r2SCAN predicts that Li interstitial at the (111) coherent twin boundary in C (Fd$\bar{3}$m) (defect charge of +1) has a Q$_{Bader}$(Li), lowest-energy fault site of 0.82 e, a nearest-neighbour distance of Li at the lowest-energy site in the fault of 1.718 angstrom, a Bader charge of Li far from the fault of 0.80 e and a d$_{NN}$(Li) far from the fault of 1.626 angstrom.

r2SCAN predicts that a lithium interstitial defect in WN (Pm$\bar{3}$m) has a Li Bader charge of 0.87 e, a Li magnetic moment of 0.0 Bohr magnetons, a defect relaxation volume of 2.3 Å^3 and a d$_{min}$(Li-N) of 2.04 angstrom.

r2SCAN gives Li dissolved interstitially in a-SiCN:H with 21% H (0 charge state, average over supercells) (remark: the glass is a bond-switching model; the guest binds to a flaw of the glass in some cells; charge or spin leaves the guest in some cells) a Bader charge of lithium (Li) at the beginning of the diffusion hop of 0.89 e, a total spin moment at the initial state (IS) of the hop of 1 Bohr magnetons, a distance from Li to its nearest atom at the start of migration of 1.95 angstrom and a distortion energy of the amorphous matrix in the initial state of migration of 0.62 eV.

r2SCAN predicts that Li dissolved interstitially in a-SiCN:H with 39% H (0 charge state, average over supercells) (remark: the glass is a bond-switching model; charge or spin leaves the guest in some cells) has a Bader charge on the lithium (Li) atom at the migration transition state of 0.79 e, a N↑ − N↓ at the saddle point of migration of 1 Bohr magnetons, a distance from Li to its nearest atom at the transition state of migration of 1.79 angstrom and a glass strain energy at the top of the migration barrier of 2.46 eV.

r2SCAN predicts that interstitial Li at the intrinsic stacking fault on (111) in GaN (F-43m) (charge +1) has a Q$_{Bader}$(Li), lowest-energy fault site of 0.85 e, a nearest-neighbour distance of Li at the lowest-energy site in the fault of 1.939 angstrom, a Bader charge of Li far from the fault of 0.84 e and a d$_{NN}$(Li) far from the fault of 1.912 angstrom.

r2SCAN (VASP) gives interstitial Li at the double Shockley stacking fault (6,2) on (0001) in SiC (P63mc) (4H polytype, Zhdanov numbers counted towards the Si face, charge +1) a q$_{Bader}$(Li) at the lowest-energy site in or beside the fault of 0.8 e, a closest lithium–carbon contact at the energetically preferred site in or adjoining the fault of 1.890 angstrom, a Bader charge of Li far from the fault of 0.8 e and a d$_{min}$(Li–C) far from the fault of 1.890 angstrom.

r2SCAN gives Li interstitial at the (111) coherent twin boundary in GaSb (F$\bar{4}$3m) (twinned by rotation, not reflection, net charge +1) a Q$_{Bader}$(Li), lowest-energy fault site of 0.88 e, a nearest-neighbour distance of Li at the lowest-energy site in the fault of 2.744 angstrom, a Bader charge of Li far from the fault of 0.88 e and a d$_{NN}$(Li) far from the fault of 2.745 angstrom.

r2SCAN predicts that an extra Li atom in amorphous SiBCN with 8% H (charge +1, mean over cells' lowest sites) (remark: the glass is a bond-switching model; the guest binds to a flaw of the glass in some cells) has a net Bader charge of Li of 0.91 e and a net spin moment of 0 Bohr magnetons.